formula  symmetry  theory  remark  mean electron effective mass [m_e]
Zn₆Cd₄Se₃STe₆  Cm  r2SCAN meta-GGA  -  0.12
InAl3SbAs3  P1  HSE06 hybrid DFT  -  0.14
KZrF5  Immm  r2SCAN meta-GGA  doubtful  2.82
Sb2S2Te  R3m  vdW-DF3-opt2  -  0.36
strontium pyrovanadate  C2/m  LDA+U  -  1.92
Rb2PdH4  I4/mmm  SCAN  -  0.78
CoAgCs₂I₆  P3̄m1  DFT (PBEsol)  -  0.94
orthorhombic LaYO3  Pnma  r2SCAN meta-GGA  doubtful  2.27